At the the study of a defect (r2SCAN, against HSE06's band edges) level, Ag in an interstitial position in ZnHfN₂ [P3m1] shows a mid-gap defect formation energy in the most favourable chemical-potential limit of 3.30 eV and a ΔEf of the interstitial (EF at mid-gap, μ of the pure element) of 3.11 eV.

At the the study of a defect (r2SCAN+rVV10, against HSE06's band edges) level, interstitial Ag in MgHg2CdSe4 [I-42m] shows a mid-gap defect formation energy in the most favourable chemical-potential limit of 0.31 eV and a ΔEf of the interstitial (EF at mid-gap, μ of the pure element) of 0.31 eV.

According to the study of a defect (r2SCAN, against HSE06's band edges, with one trapped carrier's self-interaction removed), a W-for-vanadium substitution in gallium vanadate [I4̄] has a mid-gap defect formation energy in the most favourable chemical-potential limit of 0.44 eV.

At the the study of a defect (r2SCAN, against HSE06's band edges, with one trapped carrier's self-interaction removed) level, a Ti-for-Y substitution in YAl₃N₄ [Cm] shows a mid-gap defect formation energy in the most favourable chemical-potential limit of -1.89 eV.

At the the study of a defect (r2SCAN+rVV10, against HSE06's band edges) level, interstitial Ga in Mg2CdSe3 [Cc] shows a mid-gap defect formation energy in the most favourable chemical-potential limit of 1.54 eV and a ΔEf of the interstitial (EF at mid-gap, μ of the pure element) of 1.54 eV.

According to the study of a defect (r2SCAN, against HSE06's band edges), Co in an interstitial position in ZrSi₂O₆ [C2/c] has a mid-gap defect formation energy in the most favourable chemical-potential limit of 1.46 eV and a ΔEf of the interstitial (EF at mid-gap, μ of the pure element) of 1.46 eV.

According to the study of a defect (r2SCAN, against HSE06's band edges), a Co-for-Ni substitution in Mg₂Ni₃O₈ [C2/m] has a mid-gap defect formation energy in the most favourable chemical-potential limit of 0.16 eV.

At the the study of a defect (r2SCAN, against HSE06's band edges) level, a Ca-for-Er substitution in Ba₂ErBiO₆ [C2/m] shows a mid-gap defect formation energy in the most favourable chemical-potential limit of -0.03 eV.

According to the study of a defect (r2SCAN, against HSE06's band edges, with one trapped carrier's self-interaction removed), Al in an interstitial position in orthorhombic bismuth niobate has a mid-gap defect formation energy in the most favourable chemical-potential limit of -0.18 eV and a ΔEf of the interstitial (EF at mid-gap, μ of the pure element) of -4.90 eV.

According to the study of a defect (r2SCAN+rVV10, against HSE06's band edges), Br in an interstitial position in Sn₃WO₆ [C2/c] has a mid-gap defect formation energy in the most favourable chemical-potential limit of 1.98 eV and a ΔEf of the interstitial (EF at mid-gap, μ of the pure element) of 0.74 eV.

According to the study of a defect (r2SCAN, against HSE06's band edges), interstitial Fe in SnTa2O6 [C2/c] has a mid-gap defect formation energy in the most favourable chemical-potential limit of 1.59 eV and a ΔEf of the interstitial (EF at mid-gap, μ of the pure element) of 1.59 eV.

At the the study of a defect (r2SCAN+rVV10, against HSE06's band edges) level, a Na-for-Mg substitution in BaMgBiF [P4/nmm] shows a mid-gap defect formation energy in the most favourable chemical-potential limit of 0.21 eV.